Simulation summary

amorphous InGaZnO4, O atom (bonded to 1 In and 3 Zn; 3.36 Å from the defect) at an O vacancy (charge +2; the missing O was bonded to 2 In and 2 Zn; nearest metals Zn at 2.2 Å, In at 2.4 Å, In at 2.4 Å, Ga at 3.0 Å and Zn at 3.5 Å) / r²SCAN (remark: such values missed their lab check; a learned potential made the glass; includes a lasting rearrangement of the glass) / quadrupole coupling C_Q of ¹⁷O: 4.24 MHz / field-gradient asymmetry η: 0.28